tetragonal YTiRuAg [#99]
functional: vdW-DF2
DOS near EF (about ±0.2 eV): 1.031 states/eV per atom
Fermi velocity averaged over the Fermi surface: 2.625 10⁵ m/s

Ta2VC2Si [I4mm]
functional: DFT (PBEsol)
DOS near EF (about ±0.2 eV): 0.405 states/eV per atom
shear modulus (VRH average): 106.7 GPa
Young's modulus (Voigt–Reuss–Hill average): 273.9 GPa
second-order elastic constant C11: 401.9 GPa
second-order elastic constant C12: 202.1 GPa
second-order elastic constant C13: 97.28 GPa

tetragonal Ag3CuAl4 [#123]
functional: TM
DOS near EF (about ±0.2 eV): 0.365 states/eV per atom

tetragonal BaCrNiAs2 [#119], (100) plane strained biaxially by +1.2%
functional: r2SCAN+rVV10
remark: doubtful
DOS near EF (about ±0.2 eV): 0.332 states/eV per atom
spin polarization near EF: 95.78 %
highest spin moment of any atom: 2.864 μ_B
strain energy per atom: 2.620 meV per atom
average in-plane normal stress (+ tensile, − compressive): 1.646 GPa

A15 V3Ge [Pm-3n]
functional: revTPSS
DOS near EF (about ±0.2 eV): 1.514 states/eV per atom

orthorhombic AgAl5 [#47]
functional: DFT (PBEsol)
DOS near EF (about ±0.2 eV): 0.372 states/eV per atom

hexagonal PtNi5 [#187], +1.5% biaxial strain parallel to (0001), zero out-of-plane strain
functional: HSEsol
DOS near EF (about ±0.2 eV): 0.367 states/eV per atom
spin polarization near EF: -30.77 %
highest spin moment of any atom: 1.295 μ_B

monoclinic IrAgCu3 [#8]
functional: SOGGA11
DOS near EF (about ±0.2 eV): 0.569 states/eV per atom

rhombohedral Ga5N2As3 [#160]
functional: r2SCAN meta-GGA
DOS near EF (about ±0.2 eV): 0.086 states/eV per atom

trigonal Zr2C (dizirconium carbide) [#162]
functional: WC
DOS near EF (about ±0.2 eV): 1.030 states/eV per atom

ThCr2Si2-type LaCo2Si2
functional: WC
DOS near EF (about ±0.2 eV): 0.776 states/eV per atom

Cu2Ge2STe3 [R3m]
functional: N12
remark: doubtful
DOS near EF (about ±0.2 eV): 0.511 states/eV per atom

orthorhombic ordered YIn0.5Ga0.5 [#38]
functional: DFT-LDA
DOS near EF (about ±0.2 eV): 0.865 states/eV per atom

SrHfAu2Ga2 [P-6m2]
functional: rSCAN
DOS near EF (about ±0.2 eV): 0.281 states/eV per atom

trigonal MnNi3Ga2 [#164], (0001) plane strained biaxially by -1.5%
functional: DFT (PBEsol)
DOS near EF (about ±0.2 eV): 0.579 states/eV per atom
spin polarization near EF: -24.82 %
highest spin moment of any atom: 3.202 μ_B
strain energy per atom: 6.478 meV per atom
average in-plane normal stress (+ tensile, − compressive): -6.029 GPa

hexagonal NbMoS2Se2 [#187]
functional: rSCAN
DOS near EF (about ±0.2 eV): 0.543 states/eV per atom

tetragonal Hf4RhZn [#123], (001) plane strained biaxially by +1%
functional: r2SCAN meta-GGA
DOS near EF (about ±0.2 eV): 0.563 states/eV per atom
strain energy per atom: 2.235 meV per atom
average in-plane normal stress (+ tensile, − compressive): 1.940 GPa

rhombohedral NbTa2C2 [#166]
functional: DFT-LDA
DOS near EF (about ±0.2 eV): 0.318 states/eV per atom

RuZn3 [Pmmm]
functional: HISS
DOS near EF (about ±0.2 eV): 0.377 states/eV per atom
Fermi velocity averaged over the Fermi surface: 6.837 10⁵ m/s

trigonal Hf6CNO [#149], -4.5% axial strain in the [1-100] direction
functional: r2SCAN+SOC
DOS near EF (about ±0.2 eV): 0.622 states/eV per atom

hexagonal WTaCu2 [#187]
functional: optB88-vdW
DOS near EF (about ±0.2 eV): 0.698 states/eV per atom
Fermi velocity averaged over the Fermi surface: 4.638 10⁵ m/s

hexagonal HfTaAlC [#187]
functional: SCAN+rVV10
DOS near EF (about ±0.2 eV): 0.320 states/eV per atom

Pb2CdS2Se [I4/mmm]
functional: DFT (PBEsol)
DOS near EF (about ±0.2 eV): 0.062 states/eV per atom

YNiC2 [Amm2]
functional: r2SCAN meta-GGA
DOS near EF (about ±0.2 eV): 0.284 states/eV per atom
Fermi velocity averaged over the Fermi surface: 3.889 10⁵ m/s
shear modulus (VRH average): 103.2 GPa
Young's modulus (Voigt–Reuss–Hill average): 256.3 GPa
Poisson's ratio (Voigt–Reuss–Hill average): 0.242
speed of sound (longitudinal, polycrystalline): 7.185 km s⁻¹